crystal	case	method	remark	(+1/0) charge transition level above the Si VBM [eV]	(+1/-1) charge transition level above the Si VBM [eV]
Si dangling bond backed by two O and one Si near the SiO2/Si(001) interface (model 2)	within non-crystalline SiO2, 0.9 Å from interface no. 1	r2SCAN meta-GGA	one site in one model; one charge is only metastable; the defect moves or rebonds away from this site; a nearby site is lower; a lower state of another sort isn't counted; the same calculation in HSE06 missed its lab check	1.53	1.29